| crystal | functional | remark | ΦBn [eV] | ΦBp [eV] |
|---|---|---|---|---|
| Ti5Si3/AlSb(001) | r2SCAN with HSE06 band edges | this method failed a lab check: a barrier's change between two contacts on one III–V crystal; this method failed a lab check: a barrier's change between two nitrides or other such compounds on Si or Ge | 1.01 | 0.56 |